DFT results

At the vdW-DF-C09 level, Re8ZrHf3 (P3m1, no. 156) (remark: doubtful: it includes the strain energy of another functional's geometry) shows a formation energy of -0.4 eV per atom.
At the r²SCAN level, SnNi2LuLa (Cmmm, no. 65) shows a volume of 20 Å³ per atom.
According to r²SCAN, Sc5GeSeS4 (C2/m, no. 12) has a density of 3.754 g/cm³, a mean distance to the nearest neighbour of 2.619 Å, a lattice constant a of 11.90 Å, a lattice constant b of 5.260 Å, a lattice constant c of 7.518 Å and a β of the conventional cell of 108.5 °.
At the r²SCAN level, the SrGeF6 (110) surface (Fm-3m, no. 225) (8.9 Å thin film) shows an ionization potential of 8.1 eV.
According to HISS, a Li atom occupying a Mg lattice site in Ag2MgBa2 (P4/mbm, no. 127) (site fraction 1/6) has a density of states within about 0.4 eV of the Fermi level of 0.600 states/eV per atom.
At the GGA-PBEsol level, the Co2RuTa (100) surface (I4/mmm, no. 139) (9.2 Å thin film) shows a density of states within about 0.2 eV of the Fermi level of 1.296 states/eV per atom.
At the HSE level, the RbPO3 (100) surface (P2_1/c, no. 14) (11.9 Å thin film) shows an ionization potential of 7.3 eV.
According to SOGGA, the Ni4MgP2 (11-20) surface (R-3m, no. 166) (3.8 Å thin film) has a work function of 4.4 eV.
According to r²SCAN, the Cr2ScTe4 (001) surface (C2/m, no. 12) (18.4 Å thin film) has a net magnetic moment of 1.0 μB per atom.
At the PET-OMat-S (machine-learned potential) level, the (11-20) surface of SrCa2Mg2Ga2 (R-3m) (7.3 Å film) shows a surface energy of 0.6 J/m².
According to HSE, Ag substituting for Mg (12-fold site) in Mg2Rh (P-62m) (1 in 18) has a density of states within about 0.4 eV of the Fermi level of 0.268 states/eV per atom.
According to GGA-PBEsol, the GaZr4Si (101) surface (P4/mcc, no. 124) (6.2 Å thin film) has a density of states within about 0.2 eV of the Fermi level of 1.054 states/eV per atom.